According to PET-OMat-S (machine-learned potential), Mg₄Ir₄Ga₂SiGe (I4mm) (remark: without LO-TO splitting) has a top optical phonon of 341 cm⁻¹. At the DFT (PBEsol) level, UWN₄ (P4/mmm) (remark: without LO-TO splitting) shows a top optical phonon of 729 cm⁻¹. At the PET-OMat-S (machine-learned potential) level, TiSi₂C₃ (Cmc2₁) (remark: without LO-TO splitting) shows a top optical phonon of 860 cm⁻¹. At the PET-MAD-S 1.6 (machine-learned potential) level, ScRu₂As₂ (I4/mmm) (remark: without LO-TO splitting) shows a top optical phonon of 304 cm⁻¹. According to PET-OMat-S (machine-learned potential), NiRhCu₆ (P4/mmm) (remark: without LO-TO splitting) has a top optical phonon of 250 cm⁻¹. At the MACE-MPA-0 (machine-learned potential) level, CaSc2TiP4 (P2/m) (remark: without LO-TO splitting) shows a top optical phonon of 359 cm⁻¹. According to HSE12, VW₇ (P4/mmm) (remark: without LO-TO splitting) has a top optical phonon of 307 cm⁻¹. At the PET-OMat-S (machine-learned potential) level, ordered SnSe₀.₈Te₀.₂ (I4/mmm) (remark: without LO-TO splitting) shows a top optical phonon of 138 cm⁻¹. At the MACE-MPA-0 (machine-learned potential) level, CrNiPd₆ (P4/mmm) (remark: not the ground state; without LO-TO splitting) shows a top optical phonon of 206 cm⁻¹. At the PET-MAD-S 1.6 (machine-learned potential) level, RbTlP (C2/m) (remark: without LO-TO splitting) shows a top optical phonon of 237 cm⁻¹. At the hybrid DFT (HSE06) level, MnPt₄Zn (P4/mmm) (remark: not the ground state; without LO-TO splitting) shows a top optical phonon of 238 cm⁻¹. At the EAM (force field) level, Co3AgCu3 (I4mm) (remark: without LO-TO splitting) shows a top optical phonon of 295 cm⁻¹. At the MACE-MPA-0 (machine-learned potential) level, AuAlGeSe₄ (I-4) (remark: without LO-TO splitting) shows a top optical phonon of 317 cm⁻¹. According to MACE-MPA-0 (machine-learned potential), chalcopyrite BeGeN₂ (remark: without LO-TO splitting) has a top optical phonon of 749 cm⁻¹. According to GAM, MgHgGe2As4 (I-4) (remark: without LO-TO splitting) has a top optical phonon of 257 cm⁻¹. At the DFT (PBEsol) level, Co₃Bi (I4/mmm) (remark: without LO-TO splitting) shows a top optical phonon of 239 cm⁻¹. At the PET-OMat-S (machine-learned potential) level, Sr₂Co₂CP₂ (C2/m) (remark: without LO-TO splitting) shows a top optical phonon of 877 cm⁻¹. At the DFT (PBEsol) level, Li₃AcAs₂ (P-3m1) (remark: without LO-TO splitting) shows a top optical phonon of 397 cm⁻¹. According to DFT (PBEsol), KNa₂P (Pmmn) (remark: without LO-TO splitting) has a top optical phonon of 230 cm⁻¹. According to DFT (PBEsol), Sr2CuO2I (R-3m) (remark: without LO-TO splitting) has a top optical phonon of 642 cm⁻¹. According to PET-MAD-S 1.6 (machine-learned potential), Sn2Hg2SeTe3 (C2/m) (remark: without LO-TO splitting) has a top optical phonon of 122 cm⁻¹. At the EAM (force field) level, ZrPt₇ (I4/mmm) (remark: without LO-TO splitting) shows a top optical phonon of 189 cm⁻¹. According to DFT (PBEsol), Mo₂CrTiN₄ (P-3m1) (remark: without LO-TO splitting) has a top optical phonon of 617 cm⁻¹. According to PET-MAD-S 1.6 (machine-learned potential), MgHg4S2Se3 (Imm2) (remark: without LO-TO splitting) has a top optical phonon of 296 cm⁻¹. According to PET-OMAD-S (machine-learned potential), PbZrN2 (R-3m) (remark: without LO-TO splitting) has a top optical phonon of 529 cm⁻¹. According to DFT (PBEsol), KSbF4 (C2) (remark: without LO-TO splitting) has a top optical phonon of 465 cm⁻¹. At the DFT (PBEsol) level, TaNi₇ (Fm-3m) (remark: without LO-TO splitting) shows a top optical phonon of 285 cm⁻¹. According to SevenNet-l3i5 (machine-learned potential), VPt₃Zn₂ (P4/mmm) (remark: without LO-TO splitting) has a top optical phonon of 269 cm⁻¹. According to SevenNet-l3i5 (machine-learned potential), Zn₄SeSTe₂ (I-4) (remark: without LO-TO splitting) has a top optical phonon of 265 cm⁻¹. At the MACE-MPA-0 (machine-learned potential) level, Ta₂Co₃NiSi₆ (R3m) (remark: without LO-TO splitting) shows a top optical phonon of 362 cm⁻¹. At the SevenNet-0 (machine-learned potential) level, Cr₄C₃O (Cmmm) (remark: doubtful: it relaxed to a cell whose proportions differ from the given one's by over 8%; without LO-TO splitting) shows a top optical phonon of 840 cm⁻¹. At the rVV10 level, C₈H₁₀N₂O₃ (Cc) (external pressure of 4 GPa) (remark: without LO-TO splitting) shows a top optical phonon of 3239 cm⁻¹.